Relaxed structures from a DFT study of these cases:
- a Ga vacancy with added 2 H near the interface of Al2O3 on GaN(0001)
- a Ga vacancy near the interface of Al2O3 on GaN(0001)

They can include metastable forms and reference structures, such as a clean host or a free molecule. Learned potentials proposed many of the starting structures, and made any amorphous part.

A periodic cell (Al52Ga74H6N75O79, charge +1, net moment 2 μB), relaxed in r2SCAN:
286
Lattice="11.4785 0 0 -0.4415 11.47 0 -0.3313 -0.3754 23.6772" pbc="T T T"
N 7.861 5.501 0.041
N 0.794 10.092 0.039
N 8.74 2.462 0.111
N 2.526 4.009 0.079
N 10.953 4.79 0.124
N 6.539 0.176 0.228
N 0.335 1.691 0.191
N 4.749 6.267 0.168
N 6.962 8.556 0.151
N 3.905 9.369 0.19
N 1.684 7.065 0.252
N 10.045 7.836 0.295
N 9.154 10.893 0.287
Ga 5.16 1.488 0.667
Ga 2.158 2.199 0.695
Ga 7.354 3.742 0.67
Ga 4.312 4.472 0.748
Ga 2.545 10.631 0.739
Ga 8.298 0.738 0.845
Ga 10.473 3.014 0.764
Ga 1.224 5.245 0.795
Ga 9.575 6.006 0.798
Ga 6.555 6.753 0.769
Ga 3.483 7.575 0.81
Ga 0.343 8.361 0.828
Ga 5.671 9.832 0.82
Ga 10.965 11.341 0.793
Ga 8.682 9.087 0.879
N 5.185 1.448 2.661
N 2.111 2.208 2.669
N 10.5 2.979 2.719
N 7.394 3.734 2.674
N 4.306 4.494 2.714
N 1.227 5.267 2.741
N 6.53 6.791 2.732
N 2.541 10.627 2.711
N 10.952 11.38 2.743
N 8.284 0.699 2.775
N 9.611 6.018 2.752
N 3.439 7.565 2.75
N 0.354 8.335 2.77
N 8.72 9.095 2.804
N 5.65 9.86 2.76
Ga 3.433 0.946 3.328
Ga 0.352 1.708 3.345
Ga 5.64 3.22 3.326
Ga 6.505 0.191 3.359
Ga 8.725 2.491 3.363
Ga 2.548 3.981 3.354
Ga 10.941 4.755 3.381
Ga 7.839 5.502 3.355
Ga 4.763 6.276 3.352
Ga 1.678 7.044 3.378
Ga 10.052 7.806 3.372
Ga 6.954 8.571 3.399
Ga 3.874 9.357 3.357
Ga 0.795 10.117 3.386
Ga 9.17 10.889 3.382
N 6.511 0.185 5.314
N 3.422 0.944 5.294
N 0.344 1.703 5.31
N 8.738 2.475 5.324
N 5.641 3.228 5.293
N 2.537 3.986 5.32
N 10.942 4.757 5.341
N 7.848 5.52 5.312
N 4.758 6.292 5.312
N 1.67 7.043 5.331
N 10.055 7.812 5.328
N 6.965 8.589 5.347
N 3.871 9.354 5.314
N 9.172 10.884 5.336
N 0.782 10.114 5.355
Ga 11.374 -0.072 5.94
Ga 5.184 1.454 5.941
Ga 7.404 3.742 5.946
Ga 4.314 4.502 5.921
Ga 6.529 6.796 5.945
Ga 3.434 7.568 5.945
Ga 0.343 8.322 5.932
Ga 2.558 10.634 5.923
Ga 8.278 0.689 5.95
Ga 2.101 2.205 5.965
Ga 10.503 2.972 5.971
Ga 1.225 5.264 5.981
Ga 9.607 6.029 5.959
Ga 8.742 9.094 5.963
Ga 5.638 9.872 5.951
N 11.309 -0.021 7.905
N 8.272 0.681 7.909
N 5.165 1.455 7.894
N 2.091 2.199 7.935
N 10.512 2.961 7.939
N 7.411 3.743 7.898
N 4.31 4.512 7.869
N 9.6 6.022 7.916
N 6.54 6.814 7.894
N 3.432 7.575 7.903
N 0.295 8.105 7.867
N 8.763 9.095 7.923
N 5.641 9.883 7.904
N 2.634 10.649 7.882
N 1.217 5.26 7.962
H 1.738 10.318 8.232
H 0.017 10.732 8.262
Ga 8.729 2.459 8.54
Ga 5.634 3.237 8.502
Ga 2.577 3.978 8.547
Ga 4.775 6.294 8.491
Ga 6.976 8.612 8.516
Ga 6.498 0.21 8.555
Ga 3.427 0.962 8.603
Ga 0.347 1.71 8.638
Ga 10.9 4.756 8.582
Ga 7.833 5.525 8.56
Ga 1.716 7.039 8.611
Ga 10.021 7.787 8.617
Ga 3.904 9.339 8.555
Ga 9.129 10.883 8.582
N 5.627 3.253 10.426
N 4.779 6.321 10.414
N 6.993 8.663 10.447
N 6.477 0.249 10.503
N 3.391 0.918 10.549
N 8.734 2.451 10.478
N 2.6 3.968 10.507
N 7.811 5.529 10.521
N 3.852 9.373 10.488
N 9.2 10.887 10.522
N 0.34 1.647 10.623
N 10.873 4.747 10.557
N 1.699 7.022 10.579
N 10.063 7.747 10.556
N 0.796 9.995 10.917
Ga 1.224 5.201 11.019
Ga 10.461 2.939 11.15
Ga 7.385 3.718 11.054
Ga 4.378 4.556 11.075
Ga 6.512 6.865 11.077
Ga 3.494 7.583 11.109
Ga 8.771 9.108 11.113
Ga 5.644 9.919 11.065
Ga 8.261 0.678 11.183
Ga 5.145 1.527 11.178
Ga 2.124 2.212 11.223
Ga -0.12 -0.149 11.293
Ga 9.524 6.007 11.291
Ga 0.32 8.17 11.322
Ga 2.583 10.618 11.267
H 8.312 0.601 12.714
O 1.101 5.018 12.847
O 6.603 7.381 12.836
O 4.787 1.952 12.942
O 7.314 3.367 12.874
O 4.779 4.782 12.912
O 3.893 7.505 12.902
O 9.095 8.961 12.932
O 5.363 9.981 12.88
O 1.83 2.445 13.053
O 10.385 2.999 13.079
O 9.044 6.124 13.145
O -0.213 10.708 13.076
O 2.604 10.854 13.138
O 0.222 7.822 13.209
Al 8.157 7.668 13.677
Al 5.603 3.316 13.751
Al 0.497 3.581 13.804
Al 5.32 8.364 13.82
Al 8.717 2.903 13.894
Al 4.037 6.058 13.93
Al 0.845 6.351 13.974
Al 4.215 10.869 13.953
Al 10.581 9.179 14.109
Al 1.164 11.162 14.341
Al 2.84 2.414 14.541
O 8.641 1.327 14.748
O -0.29 5.208 14.838
O 2.442 6.185 14.77
Al 9.344 5.728 14.933
O 6.98 8.615 14.857
O 5.52 0.486 15.018
O 4.118 3.614 14.998
O 4.287 9.41 14.987
O 0.395 0.792 15.148
O 5.1 6.848 15.065
O 9.657 7.626 15.11
O 6.648 2.982 15.229
O 8.974 4.01 15.193
O 0.712 9.638 15.237
O 9.446 10.249 15.214
O 3.012 0.77 15.26
Al 10.129 0.508 15.379
O 1.355 3.149 15.365
Al 7.016 1.179 15.6
O 7.539 5.943 15.657
Al 7.965 9.641 15.95
Al 6.511 7.316 16.14
Al 7.459 4.222 16.298
Al 4.487 0.851 16.515
Al 2.429 6.502 16.515
Al 0.625 1.976 16.638
Al -0.15 5.068 16.646
O 7.253 11.097 16.558
Al 4.343 3.975 16.733
Al 4.082 9.162 16.677
O 10.324 1.45 16.843
O 2.594 8.227 16.841
O 0.744 6.52 16.87
Al 0.979 9.099 16.897
O 9.736 5.824 16.962
Al 9.624 7.609 17.039
O 7.974 8.273 17.089
O 6.145 1.444 17.213
O 3.815 2.383 17.291
O 5.922 4.535 17.372
O 3.225 5.221 17.422
O 5.333 8.051 17.358
O 10.767 8.91 17.437
O 0 3.559 17.516
O 3.977 10.759 17.465
O 8.502 3.823 17.78
Al 9.555 2.461 18.035
Al 7.144 0.37 18.084
O 1.505 1.387 18.109
O 1.555 9.857 18.477
Al 9.06 5.361 18.704
O 8.492 1.189 18.762
Al 3.31 2.33 18.984
O 9.697 7.224 19.002
Al 5.071 7.679 19.075
Al 10.27 9.314 19.121
Al 1.531 -0.017 19.207
Al 5.892 4.644 19.204
O 5.904 10.797 19.256
O -0.632 11.027 19.314
Al 0.31 3.471 19.392
O 2.135 3.678 19.358
Al 2.923 5.326 19.381
O 4.645 6.014 19.429
O 3.745 8.816 19.426
O 8.679 10.126 19.358
Al 4.09 10.658 19.367
O 10.561 2.201 19.508
O 10.707 4.964 19.453
O 1.668 6.647 19.452
O 3.393 0.609 19.602
Al 9.86 0.506 19.686
O 4.813 3.275 19.675
O 7.534 5.214 19.709
Al 1.94 8.451 19.656
Al -0.198 6.671 19.823
O 6.5 8.096 19.943
Al 7.111 9.691 19.871
O 0.11 8.508 20.083
O 1.579 -0.277 21.14
O 6.729 2.084 21.347
O 0.533 3.625 21.315
O 3.038 5.144 21.306
O 3.976 10.626 21.328
O 9.322 0.633 21.418
O 5.805 4.775 21.534
O 2.037 8.651 21.476
O 3.404 2.29 21.552
Al 5.24 2.942 21.557
O 8.96 3.86 21.582
O 10.783 6.322 21.563
O 7.238 9.762 21.641
Al 3.163 0.462 21.676
Al 7.601 5.135 21.651
O 8.021 6.924 21.73
O 4.828 7.646 21.745
O 10.024 9.267 21.745
Al 0.473 9.596 21.765
Al 8.346 2.136 21.898
Al 2.233 3.647 21.865
Al 10.605 4.522 21.917
Al 6.63 8.071 21.889
Al 4.476 5.899 21.981
Al 3.663 9.007 22.012
Al 9.628 7.53 22.145
Al 8.762 10.482 22.145
H -0.019 1.294 22.846
H 6.243 -0.228 22.884
H 1.348 6.717 22.908
N 3.092 0.515 23.653
N 5.26 2.869 23.651

A periodic cell (Al52Ga74H6N75O79, net moment 1 μB), relaxed in r2SCAN:
286
Lattice="11.4785 0 0 -0.4415 11.47 0 -0.3313 -0.3754 23.6772" pbc="T T T"
N 7.864 5.502 0.038
N 0.794 10.093 0.033
N 8.742 2.463 0.109
N 2.526 4.011 0.081
N 10.955 4.791 0.124
N 6.964 8.557 0.148
N 6.54 0.177 0.226
N 0.336 1.693 0.189
N 4.75 6.268 0.167
N 1.685 7.066 0.248
N 3.906 9.369 0.189
N 10.047 7.837 0.288
N 9.155 10.892 0.284
Ga 5.161 1.489 0.67
Ga 2.159 2.2 0.7
Ga 7.357 3.744 0.675
Ga 2.545 10.632 0.743
Ga 8.3 0.738 0.847
Ga 10.475 3.016 0.769
Ga 4.312 4.473 0.753
Ga 1.225 5.249 0.805
Ga 9.578 6.01 0.806
Ga 6.557 6.754 0.773
Ga 3.481 7.576 0.817
Ga 0.344 8.361 0.831
Ga 5.672 9.832 0.823
Ga 10.967 11.342 0.796
Ga 8.686 9.085 0.884
N 5.187 1.45 2.659
N 2.112 2.211 2.668
N 10.502 2.982 2.719
N 7.396 3.737 2.674
N 4.307 4.495 2.714
N 1.228 5.272 2.744
N 6.531 6.792 2.731
N 2.542 10.628 2.707
N 10.953 11.382 2.738
N 8.285 0.701 2.773
N 9.614 6.024 2.753
N 3.437 7.566 2.751
N 0.356 8.337 2.763
N 8.724 9.094 2.803
N 5.653 9.861 2.758
Ga 3.433 0.946 3.333
Ga 5.641 3.222 3.333
Ga 6.506 0.191 3.364
Ga 0.353 1.708 3.351
Ga 8.727 2.493 3.368
Ga 2.547 3.985 3.363
Ga 10.943 4.76 3.392
Ga 7.843 5.507 3.363
Ga 4.762 6.278 3.359
Ga 1.672 7.053 3.402
Ga 10.064 7.811 3.398
Ga 6.959 8.572 3.405
Ga 3.874 9.358 3.362
Ga 0.795 10.114 3.4
Ga 9.173 10.888 3.387
N 6.513 0.185 5.314
N 3.425 0.946 5.292
N 0.345 1.706 5.308
N 8.74 2.476 5.325
N 5.644 3.228 5.294
N 2.537 3.989 5.322
N 10.944 4.759 5.344
N 7.852 5.522 5.314
N 4.759 6.292 5.312
N 1.664 7.053 5.342
N 10.068 7.819 5.339
N 6.967 8.589 5.346
N 3.874 9.355 5.311
N 0.784 10.116 5.344
N 9.173 10.886 5.332
Ga 11.382 -0.077 5.942
Ga 5.184 1.453 5.946
Ga 4.313 4.502 5.926
Ga 2.552 10.631 5.926
Ga 8.282 0.688 5.954
Ga 2.102 2.206 5.968
Ga 10.507 2.975 5.977
Ga 7.407 3.745 5.952
Ga 1.225 5.276 5.999
Ga 9.615 6.04 5.976
Ga 6.53 6.795 5.951
Ga 3.428 7.568 5.954
Ga 8.75 9.091 5.973
Ga 5.638 9.869 5.955
Ga 0.348 8.335 6.054
N 11.313 -0.028 7.899
N 8.272 0.68 7.909
N 5.162 1.448 7.896
N 2.093 2.194 7.935
N 10.515 2.955 7.941
N 7.409 3.739 7.901
N 4.311 4.505 7.871
N 9.599 6.027 7.923
N 6.536 6.808 7.896
N 3.428 7.568 7.904
N 8.762 9.089 7.923
N 5.644 9.877 7.905
N 2.632 10.643 7.878
N 1.224 5.259 7.969
N 0.348 8.32 7.954
H 1.743 10.242 8.188
H -0.014 10.669 8.213
Ga 8.732 2.458 8.537
Ga 5.633 3.233 8.502
Ga 2.567 3.983 8.542
Ga 4.762 6.294 8.488
Ga 6.987 8.604 8.511
Ga 3.897 9.331 8.544
Ga 6.499 0.203 8.552
Ga 3.417 0.945 8.596
Ga 0.35 1.692 8.632
Ga 10.905 4.764 8.572
Ga 7.846 5.53 8.555
Ga 1.643 7.106 8.574
Ga 10.119 7.815 8.581
Ga 9.138 10.873 8.571
N 5.627 3.249 10.429
N 4.778 6.316 10.413
N 6.993 8.658 10.446
N 6.478 0.245 10.502
N 3.392 0.915 10.548
N 8.733 2.448 10.478
N 2.6 3.962 10.508
N 7.808 5.525 10.521
N 10.064 7.739 10.548
N 3.855 9.368 10.484
N 9.2 10.883 10.517
N 0.34 1.64 10.624
N 10.873 4.741 10.554
N 1.697 7.017 10.575
N 0.798 9.993 10.915
Ga 7.385 3.716 11.049
Ga 1.225 5.205 11.002
Ga 10.464 2.936 11.138
Ga 4.374 4.553 11.069
Ga 6.509 6.862 11.067
Ga 3.483 7.576 11.092
Ga 8.78 9.097 11.09
Ga 5.643 9.912 11.056
Ga 8.265 0.67 11.176
Ga 5.145 1.522 11.172
Ga 2.122 2.208 11.215
Ga -0.118 -0.16 11.289
Ga 9.526 6.011 11.27
Ga 0.321 8.167 11.293
Ga 2.583 10.612 11.251
H 8.313 0.605 12.709
O 1.099 5.015 12.839
O 6.595 7.377 12.832
O 4.795 1.94 12.944
O 7.314 3.368 12.875
O 4.77 4.776 12.914
O 3.889 7.504 12.894
O 9.088 8.965 12.925
O 5.362 9.981 12.875
O 1.83 2.441 13.055
O 10.387 2.994 13.078
O 9.037 6.126 13.139
O -0.228 10.718 13.088
O 2.599 10.857 13.132
O 0.218 7.83 13.205
Al 5.602 3.312 13.744
Al 8.153 7.67 13.66
Al 0.498 3.58 13.793
Al 5.312 8.363 13.807
Al 8.722 2.902 13.885
Al 4.029 6.06 13.921
Al 4.212 10.87 13.941
Al 0.839 6.354 13.954
Al 10.579 9.187 14.086
Al 1.155 11.164 14.327
Al 2.833 2.416 14.543
O 8.64 1.33 14.751
O -0.296 5.219 14.832
O 2.432 6.188 14.767
Al 9.338 5.731 14.919
O 6.975 8.612 14.853
O 5.517 0.478 15.019
O 4.114 3.608 15
O 4.279 9.408 14.979
O 5.092 6.845 15.062
O 9.651 7.624 15.109
O 0.396 0.797 15.152
O 6.641 2.98 15.231
O 8.973 4.01 15.188
O 0.717 9.647 15.239
O 9.445 10.245 15.214
O 3.009 0.775 15.265
Al 10.13 0.504 15.371
O 1.347 3.156 15.366
Al 7.012 1.178 15.595
O 7.533 5.938 15.659
Al 7.962 9.637 15.944
Al 6.506 7.313 16.13
Al 7.46 4.219 16.296
Al 4.482 0.848 16.511
Al 2.42 6.494 16.513
Al 0.619 1.969 16.633
Al -0.16 5.056 16.636
O 7.25 11.092 16.555
Al 4.346 3.972 16.731
Al 4.075 9.157 16.668
O 10.32 1.432 16.846
O 2.584 8.222 16.841
O 0.745 6.489 16.899
Al 0.981 9.115 16.895
O 9.731 5.823 16.964
Al 9.624 7.609 17.026
O 7.972 8.272 17.087
O 6.142 1.44 17.212
O 3.816 2.381 17.296
O 5.923 4.53 17.375
O 3.231 5.221 17.421
O 5.329 8.05 17.352
O 10.772 8.904 17.436
O -0.024 3.545 17.514
O 3.972 10.754 17.46
O 8.502 3.818 17.778
Al 9.564 2.461 18.03
Al 7.146 0.368 18.079
O 1.498 1.385 18.108
O 1.558 9.862 18.478
Al 9.06 5.36 18.699
O 8.491 1.19 18.76
Al 3.316 2.333 18.989
O 9.699 7.228 19.003
Al 5.071 7.679 19.069
Al 10.266 9.304 19.12
Al 1.527 -0.015 19.208
Al 5.895 4.644 19.205
O 2.133 3.679 19.348
O 8.676 10.124 19.349
O 5.903 10.796 19.251
O -0.634 11.02 19.315
Al 0.308 3.469 19.391
O 10.709 4.963 19.448
Al 2.926 5.325 19.377
O 4.647 6.014 19.427
O 3.745 8.815 19.421
Al 4.087 10.657 19.361
O 10.562 2.197 19.511
O 1.674 6.647 19.459
O 3.394 0.611 19.599
Al 9.858 0.502 19.681
O 4.814 3.277 19.679
O 7.537 5.214 19.708
Al 1.942 8.45 19.654
Al -0.194 6.669 19.817
O 6.499 8.096 19.939
Al 7.109 9.69 19.867
O 0.114 8.506 20.08
O 1.579 -0.274 21.137
O 6.732 2.089 21.345
O 0.536 3.627 21.313
O 3.043 5.139 21.303
O 3.976 10.626 21.324
O 9.319 0.631 21.413
O 3.401 2.291 21.547
O 5.807 4.778 21.533
O 2.039 8.656 21.472
Al 5.242 2.946 21.563
O 8.963 3.861 21.58
O 10.784 6.321 21.557
O 7.238 9.762 21.636
Al 3.163 0.462 21.678
Al 7.604 5.136 21.654
O 8.022 6.925 21.725
O 4.828 7.647 21.742
O 10.023 9.267 21.736
Al 0.474 9.597 21.765
Al 8.348 2.136 21.898
Al 2.233 3.648 21.872
Al 10.608 4.523 21.921
Al 6.631 8.072 21.89
Al 4.477 5.9 21.984
Al 3.664 9.008 22.014
Al 9.63 7.529 22.142
Al 8.761 10.48 22.144
H -0.017 1.297 22.845
H 6.244 -0.227 22.882
H 1.35 6.715 22.905
N 3.093 0.516 23.65
N 5.26 2.871 23.648

A periodic cell (Al52Ga74H6N75O79, charge +4, net moment 1 μB), relaxed in r2SCAN:
286
Lattice="11.4785 0 0 -0.4415 11.47 0 -0.3313 -0.3754 23.6772" pbc="T T T"
N 7.873 5.492 0.037
N 0.813 10.085 0.037
N 8.758 2.45 0.1
N 2.541 4.007 0.084
N 10.968 4.786 0.144
N 6.558 0.169 0.245
N 0.353 1.692 0.187
N 4.766 6.263 0.177
N 6.978 8.553 0.161
N 3.926 9.361 0.218
N 1.702 7.06 0.255
N 10.055 7.833 0.282
N 9.176 10.899 0.261
Ga 5.182 1.481 0.675
Ga 2.173 2.196 0.696
Ga 7.371 3.733 0.667
Ga 2.562 10.628 0.742
Ga 8.32 0.729 0.849
Ga 10.486 3.006 0.77
Ga 4.328 4.47 0.751
Ga 1.24 5.246 0.807
Ga 9.584 6.008 0.803
Ga 6.572 6.751 0.778
Ga 3.496 7.57 0.829
Ga 0.353 8.351 0.819
Ga 5.69 9.828 0.845
Ga 10.982 11.341 0.781
Ga 8.702 9.094 0.874
N 5.199 1.453 2.671
N 2.124 2.217 2.67
N 10.507 2.979 2.726
N 7.402 3.734 2.674
N 4.318 4.505 2.718
N 1.233 5.27 2.749
N 6.537 6.803 2.745
N 2.548 10.637 2.712
N 10.963 11.388 2.734
N 8.302 0.697 2.787
N 9.611 6.021 2.756
N 3.442 7.578 2.771
N 0.353 8.326 2.758
N 8.729 9.11 2.809
N 5.653 9.868 2.789
Ga 3.441 0.955 3.324
Ga 0.366 1.713 3.336
Ga 5.646 3.228 3.326
Ga 2.558 3.991 3.348
Ga 6.522 0.199 3.372
Ga 8.732 2.492 3.363
Ga 10.944 4.759 3.374
Ga 7.839 5.506 3.352
Ga 4.769 6.29 3.356
Ga 1.677 7.05 3.378
Ga 10.053 7.809 3.369
Ga 6.965 8.585 3.41
Ga 3.87 9.374 3.369
Ga 0.796 10.108 3.35
Ga 9.196 10.896 3.392
N 6.532 0.203 5.344
N 3.421 0.964 5.304
N 0.364 1.714 5.315
N 8.74 2.479 5.337
N 5.635 3.244 5.301
N 2.543 4.013 5.32
N 10.936 4.76 5.344
N 7.83 5.53 5.317
N 4.75 6.33 5.325
N 1.657 7.051 5.336
N 10.036 7.812 5.332
N 0.772 10.081 5.305
N 6.961 8.624 5.375
N 3.837 9.398 5.356
N 9.222 10.901 5.377
Ga -0.026 -0.074 5.92
Ga 5.188 1.468 5.93
Ga 7.4 3.748 5.934
Ga 4.316 4.534 5.909
Ga 9.592 6.028 5.94
Ga 6.524 6.823 5.941
Ga 3.41 7.597 5.939
Ga 0.32 8.307 5.931
Ga 2.485 10.67 5.9
Ga 8.312 0.69 5.963
Ga 2.113 2.243 5.953
Ga 10.509 2.973 5.953
Ga 1.217 5.275 5.964
Ga 8.749 9.113 5.968
Ga 5.612 9.898 5.958
N 0.25 -0.099 7.942
N 8.374 0.644 7.949
N 5.169 1.464 7.903
N 2.11 2.284 7.943
N 10.518 2.948 7.942
N 7.398 3.741 7.899
N 4.311 4.572 7.868
N 9.565 6.011 7.91
N 6.525 6.866 7.906
N 3.368 7.641 7.919
N 0.261 8.184 7.895
N 5.526 9.926 7.935
N 2.23 10.782 7.918
N 1.194 5.279 7.961
N 8.768 9.133 7.952
H 0.485 9.121 8.273
Ga 6.528 0.223 8.536
Ga 8.729 2.466 8.523
Ga 5.615 3.273 8.481
Ga 2.575 4.054 8.524
Ga 10.882 4.766 8.549
Ga 7.802 5.537 8.53
Ga 4.745 6.367 8.47
Ga 6.941 8.677 8.501
Ga 3.722 9.432 8.544
Ga 3.413 1.042 8.584
Ga 0.393 1.761 8.63
Ga 1.648 7.054 8.562
Ga 9.992 7.759 8.573
N 0.938 10.705 8.565
Ga 9.325 10.871 8.602
N 5.587 3.296 10.416
N 4.734 6.39 10.405
N 6.98 8.735 10.449
N 6.471 0.285 10.495
N 8.707 2.488 10.471
N 2.581 4.047 10.498
N 10.84 4.796 10.541
N 7.763 5.56 10.504
N 3.762 9.452 10.51
N 3.356 0.993 10.562
N 0.335 1.718 10.642
N 1.649 7.096 10.579
N 10.008 7.769 10.557
N 9.289 10.922 10.581
Ga 7.344 3.751 11.033
Ga 1.192 5.247 10.997
Ga 6.479 6.916 11.019
Ga 8.248 0.719 11.145
Ga 10.419 3.011 11.127
Ga 4.358 4.617 11.056
Ga 3.449 7.632 11.107
Ga 8.762 9.152 11.13
Ga 5.619 9.967 11.052
Ga 5.156 1.576 11.159
Ga 2.107 2.321 11.217
Ga 9.459 6.005 11.278
Ga 2.649 10.755 11.304
Ga 0.205 8.026 11.364
Ga 11.233 0.126 11.544
O 0.722 10.034 11.523
H 0.87 9.857 12.469
H 8.359 0.585 12.675
O 1.007 5.122 12.822
O 6.551 7.419 12.782
O 7.251 3.383 12.852
O 4.701 4.759 12.917
O 3.854 7.561 12.902
O 5.344 10.038 12.886
O 4.821 1.865 12.951
O 1.777 2.567 13.035
O 9.14 8.962 12.975
O 10.319 3.001 13.065
O 8.997 6.146 13.151
O 0.212 7.903 13.295
O 2.555 10.937 13.253
O -0.045 0.102 13.539
Al 8.088 7.661 13.62
Al 5.551 3.296 13.748
Al 0.384 3.701 13.776
Al 5.302 8.373 13.828
Al 8.631 2.903 13.875
Al 4.013 6.087 13.9
Al 0.821 6.379 14.041
Al 4.248 10.896 13.991
Al 10.447 8.964 14.361
Al 1.145 11.213 14.376
Al 2.716 2.546 14.538
O 8.559 1.289 14.707
O -0.37 5.223 14.805
O 2.439 6.179 14.751
O 6.985 8.554 14.836
Al 10.116 0.435 14.937
O 4.094 3.558 15.028
Al 9.274 5.705 14.957
O 5.091 6.849 15.031
O 4.325 9.449 15.015
O 5.205 0.622 15.17
O 6.626 2.938 15.203
O 8.954 3.971 15.18
O 9.649 7.565 15.189
O 0.587 9.756 15.236
O 9.39 10.208 15.246
O 1.276 3.316 15.331
O 2.203 1.014 15.426
Al 6.921 1.154 15.578
O 7.512 5.876 15.68
Al 7.908 9.586 15.969
Al 6.492 7.259 16.145
O 10.812 1.361 16.279
Al 7.463 4.136 16.329
O 6.998 10.983 16.393
Al 2.436 6.503 16.505
Al -0.158 5.02 16.614
Al 0.981 2.039 16.66
O 2.559 8.256 16.748
Al 4.087 9.161 16.712
Al 4.351 3.967 16.761
O 0.738 6.478 16.776
Al 4.651 0.897 16.851
Al 0.967 9.131 16.919
O 9.719 5.759 17.004
O 7.944 8.226 17.099
Al 9.598 7.549 17.17
O 6.277 1.471 17.299
O 5.311 8.005 17.344
O 3.804 2.371 17.358
O 5.946 4.466 17.393
O 3.238 5.222 17.394
O 10.769 8.884 17.415
O -0.01 3.472 17.467
O 4.02 10.748 17.532
Al 9.862 2.336 17.695
O 8.607 3.619 17.705
Al 7.283 0.268 18.01
O 8.837 0.95 18.248
O 1.571 1.429 18.244
O 1.587 9.853 18.46
Al 9.088 5.118 18.683
O 9.753 7.271 19.022
Al 3.311 2.332 19.119
Al 5.091 7.654 19.08
Al 10.301 9.265 19.146
Al 5.906 4.62 19.243
O 6.002 10.805 19.248
Al 1.578 -0.048 19.256
O 2.13 3.713 19.335
O 8.707 10.087 19.332
O -0.581 10.982 19.295
O 10.592 2.145 19.367
Al 0.32 3.434 19.423
O 10.759 4.943 19.397
Al 2.933 5.335 19.392
O 4.659 5.989 19.409
O 1.691 6.656 19.401
O 3.776 8.81 19.403
Al 4.181 10.635 19.453
Al 9.914 0.474 19.598
O 3.476 0.572 19.619
O 4.824 3.26 19.695
O 7.583 5.125 19.668
Al 1.976 8.447 19.67
Al -0.177 6.657 19.82
O 6.521 8.067 19.933
Al 7.159 9.646 19.88
O 0.169 8.5 20.098
O 1.625 -0.303 21.141
O 9.301 0.628 21.312
O 6.761 2.094 21.307
O 0.529 3.587 21.314
O 3.048 5.14 21.306
O 4.035 10.6 21.359
O 3.376 2.282 21.493
O 5.83 4.78 21.502
O 10.797 6.294 21.546
O 2.084 8.637 21.484
Al 5.269 2.937 21.569
O 8.996 3.848 21.572
O 7.268 9.736 21.639
Al 3.197 0.442 21.699
Al 7.631 5.117 21.66
O 8.036 6.901 21.713
O 4.85 7.631 21.741
O 10.045 9.257 21.719
Al 0.503 9.571 21.773
Al 8.368 2.127 21.89
Al 2.233 3.648 21.884
Al 6.651 8.052 21.905
Al 10.625 4.51 21.955
Al 4.491 5.89 21.995
Al 9.642 7.517 22.13
Al 3.697 8.986 22.052
Al 8.786 10.486 22.115
H 0.004 1.305 22.842
H 6.262 -0.247 22.901
H 1.381 6.708 22.911
N 5.271 2.862 23.632
N 3.115 0.515 23.654
